Computed values

Task: estimate the r²SCAN result for pentatitanium trisilicide (#193).
Answer: cell parameter a 7.444 Å and length of lattice vector c 5.112 Å
In experiments on Ti5Si3 (P63/mcm), a = 7.448, c = 5.114 Å (hexagonal).

Task: estimate the HSE result for wurtzite Ga₀.₇₅Sc₀.₂₅N alloyed with B at 16.7% of the cation sites (no applied stress, one SQS realization with cell contents Ga₂₈Sc₁₂B₈N₄₈) (remark: not checked against measurements).
Answer: a-axis lattice constant 3.180 Å and unit-cell dimension along the c axis 5.041 Å

Task: estimate the LDA result for polar orthorhombic (Pca21) Hf0.5Zr0.5O2 with Sc on 6.25% of the cation sites, compensating vacancies on 1.56% of the O sites and uncompensated vacancies on 3.12% of the O sites (stress-free, one quasi-random Hf15Zr15Sc2O61 cell) (remark: not checked against measurements).
Answer: a-axis lattice constant 5.187 Å, lattice parameter b 4.992 Å and unit-cell dimension along the c axis 5.008 Å

Task: estimate the r²SCAN result for D023 zirconium trialuminide.
Answer: cell parameter a 4.002 Å and length of lattice vector c 17.224 Å
Measurements on it find a = 4.011, c = 17.32 Å (ZrAl3 type (DO23)).

Task: estimate the r2SCAN+rVV10 result for polar orthorhombic ZrO₂ (space group Pca2_1) with 3.12% of the cations replaced by Ta and 1.56% of the anions replaced by N (no applied stress, one SQS realization with cell contents Zr₃₁TaO₆₃N) (remark: not checked against measurements).
Answer: a-axis lattice constant 5.268 Å, lattice parameter b 5.055 Å and unit-cell dimension along the c axis 5.081 Å

Task: estimate the r²SCAN result for beta-MgPd₃ (#221).
Answer: cell parameter a 3.931 Å

Q: What does LDA give for Sc-substituted polar orthorhombic Hf₀.₅Zr₀.₅O₂ with Sc on 12.5% of cation sites and 3.12% of the O sites vacant to compensate it ((001) film, biaxial strain ε = +2%, one quasi-random cation arrangement in a Hf₁₄Zr₁₄Sc₄O₆₂ cell) (remark: not checked against measurements)?
A: The a-axis lattice constant is 5.245 Å, the lattice parameter b is 5.106 Å and the unit-cell dimension along the c axis is 4.976 Å.

Task: estimate the LDA result for h-BN-like GaN with 8.33% Y substitution on the cation sublattice, layers constrained to be planar (wz (0001) in-plane lattice, ε∥ = -1%, 1 SQS, Ga₄₄Y₄N₄₈) (remark: not checked against measurements).
Answer: a-axis lattice constant 3.174 Å and unit-cell dimension along the c axis 5.232 Å

Task: estimate the r2SCAN+rVV10 result for the RP-type layered perovskite Sr₃Zr₂O₇ ((001) film at -2% biaxial strain, space group Cmc21, the ideal Ruddlesden-Popper cell's axes a ≤ b) (remark: not checked against measurements).
Answer: a-axis lattice constant 4.026 Å, b 4.026 Å, length of lattice vector c 21.336 Å, V/f.u. 172.88 Å³ and mean octahedron–anion–octahedron bond angle 155.6 deg

Task: estimate the GGA-PBEsol result for wurtzite GaN with Sc on 16.7% of the cation sites ((0001) film at -3% biaxial strain, one quasi-random Ga40Sc8N48 cell) (remark: not checked against measurements).
Answer: a-axis lattice constant 3.141 Å and unit-cell dimension along the c axis 5.318 Å

Task: estimate the LDA result for o-HfO₂ (Pca21) with 6.25 cation % Y filled layer by layer into adjacent cation planes stacked along [001] and compensating vacancies at 1.56% of the O positions (no external stress, supercell composition Hf₃₀Y₂O₆₃) (remark: not checked against measurements).
Answer: a-axis lattice constant 5.190 Å, lattice parameter b 4.995 Å and unit-cell dimension along the c axis 5.022 Å

Task: estimate the r²SCAN result for Gd-substituted polar orthorhombic ZrO₂ with Gd on 6.25% of cation sites and 1.56% of the O sites vacant to compensate it ((001) film, biaxial strain ε = +1%, one quasi-random cation arrangement in a Zr₃₀Gd₂O₆₃ cell) (remark: not checked against measurements).
Answer: a-axis lattice constant 5.345 Å, lattice parameter b 5.150 Å and unit-cell dimension along the c axis 5.108 Å